{"formula": "Sr2ZrSnO6", "sg": "Amm2", "xc": "PBE", "volume per atom [A^3/atom]": 14.2}
{"formula": "Cs2HgInBr6", "sg": "P4/mmm", "xc": "optB88-vdW", "remark": "doubtful", "density of electronic states g(E) within roughly 0.2 eV on either side of the Fermi level [states/eV per atom]": 0.102}
{"formula": "B1 silver chloride", "case": "keeping the NaCl lattice", "xc": "PBEsol", "average high-frequency dielectric constant": 5.178, "orientationally averaged refractive index in the long-wavelength limit": 2.275, "n_e − n_o": 0.000, "experimental value": "unstrained AgCl (Fm-3m): electronic permittivity = 4 (table mostly at 300 K); unstrained AgCl (chlorargyrite, Fm-3m): refractive index = 2.096 (at 486 nm)"}
{"formula": "Pb2Sn2Se3Te3", "sg": "Cm", "xc": "vdW-DF-cx", "density of electronic states g(E) within roughly 0.2 eV on either side of the Fermi level [states/eV per atom]": 0.451}
{"formula": "MgCNi3", "sg": "Pm-3m", "xc": "SevenNet-l3i5 (machine-learned potential)", "volume per atom [A^3/atom]": 11.1}
{"formula": "HfTiVN3", "sg": "I4mm", "case": "+0.5% equibiaxial strain in (001)", "xc": "PBEsol", "density of electronic states g(E) within roughly 0.2 eV on either side of the Fermi level [states/eV per atom]": 0.526, "ΔE vs. the undeformed cell [meV atom⁻¹]": 1.029, "mean in-plane stress (negative in compression) [GPa]": 3.496}
{"formula": "V6BiSb", "sg": "P-6m2", "xc": "PBEsol", "density of electronic states g(E) within roughly 0.2 eV on either side of the Fermi level [states/eV per atom]": 0.882}
{"formula": "IrNi3Si4", "sg": "Pm", "xc": "PBE", "volume per atom [A^3/atom]": 12.9}